Computed values

Crystal & Symmetry & Functional & Cell volume per atom [Å3/atom] \\
\hline
Ir4Al5Ge & No. 65 & rMS-RPBEl & 14.2 \\
ordered In0.5Al0.5Se & No. 122 & HSE06 & 28.1 \\